DFT results

We ran HSE06 on RuIrPd(11-20) (P3m1, no. 156) (d_slab = 5.4 Å) (remark: doubtful: it includes the strain energy of another functional's geometry) and found that its surface energy σ is 2.71 J m⁻². When vanadium replacing Mo (next to 2 S and 4 Te) in TiMo3S2Te6 (Pm, no. 6) (on 1 of 6 sublattice sites) is calculated with LDA (remark: doubtful: it includes the strain energy of another functional's geometry), the ΔE_sub is -0.10 eV. When Ba2TiTaO6 (Fm-3m, no. 225) is calculated with HSE06 (remark: doubtful), the DOS near EF (about ±0.4 eV) is 0.189 states/eV per atom. We ran HSE06 on Pb substituting for Ga (5-fold site) in Sr2AgZn4Ga3 (C222) (1 in 9) and found that its DOS near EF (about ±0.4 eV) is 0.360 states/eV per atom. When the neutral Vac_Y defect in YNiO3 (R-3c, no. 167) (supercell size: 40 atoms) is calculated with PBEsol (remark: doubtful), the spin polarization near the Fermi level is 0.99 %. When the neutral Vac_Cu defect in Cu2ZnGaTe4 (I-42m, no. 121) (supercell size: 32 atoms) is calculated with HSE06, the DOS near EF (about ±0.4 eV) is 0.442 states/eV per atom. We ran HSE06 on the neutral Vac_Ti defect (site 1 of 4) in Ti5Mo3C2N2 (C2, no. 5) (36-atom supercell, elemental reference states) (remark: doubtful: it includes the strain energy of another functional's geometry) and found that its ΔEf is 3.35 eV. We ran rVV10 on PbMn2Br6 (C2/m) and found that its frequency of the lowest Γ-point optical mode (negative values denote imaginary frequencies) is 24.66 cm⁻¹.